With r2SCAN with HSE06 band edges, we obtain for a Si interstitial in tetragonal ZrO2 (using elemental reference phases for the atomic chemical potentials) (remark: a lower state may be missing; an unsure finite-size correction; not checked against measurements) a formation energy with Fermi level in mid gap of -1.03 eV and a most stable charge with Fermi level in mid gap of 4 e. With HSE, we obtain for an O interstitial in ordered In0.75Al0.25As [P-43m, No. 215] (ordered alloy, elemental reference states for all atomic chemical potentials) (remark: a lower state may be missing; not checked against measurements) a formation energy with Fermi level in mid gap of -1.65 eV, a most stable charge with Fermi level in mid gap of 0.00 e and a formation energy with Fermi level at valence band top (charge 0) of -1.65 eV. With r2SCAN with HSE06 band edges, we obtain for C on Si's site in alpha-quartz SiO2 [P3221] (with the pure elements as reservoirs) (remark: not checked against measurements) a formation energy with Fermi level in mid gap of 7.05 eV and a most stable charge with Fermi level in mid gap of 0.00 e. With HSE, we obtain for Ge-site Ce in rutile GeO2 (using elemental reference phases for the atomic chemical potentials) (remark: a hybrid suits this metal reservoir poorly; not checked against measurements) a formation energy with Fermi level in mid gap of -2.69 eV, a most stable charge with Fermi level in mid gap of 0.00 e and a formation energy with Fermi level at valence band top (charge 0) of -2.69 eV. Calculations on Al-site Si in rhombohedral AlF3 (using elemental reference phases for the atomic chemical potentials) with r2SCAN with HSE06 band edges (remark: not checked against measurements) yield a formation energy with Fermi level in mid gap of 2.48 eV and a most stable charge with Fermi level in mid gap of 1 e. With rev-vdW-DF2 with HSE06 band edges, we obtain for an Ar interstitial in diamond cubic Si [Fd-3m, No. 227] (using elemental reference phases for the atomic chemical potentials) (remark: a lower state may be missing; not checked against measurements) a formation energy with Fermi level in mid gap of 5.96 eV and a most stable charge with Fermi level in mid gap of 0.00 e. With r2SCAN+rVV10 with HSE06 band edges, we obtain for Hf-site La in 1T-HfS2 (using elemental reference phases for the atomic chemical potentials) (remark: not checked against measurements) a formation energy with Fermi level in mid gap of 0.55 eV and a most stable charge with Fermi level in mid gap of -1 e. Calculations on interstitial Na in C [Fd-3m] (with the pure elements as reservoirs) with r2SCAN with HSE06 band edges (remark: a lower state may be missing; not checked against measurements) yield a formation energy with Fermi level in mid gap of 17.33 eV and a most stable charge with Fermi level in mid gap of 1 e.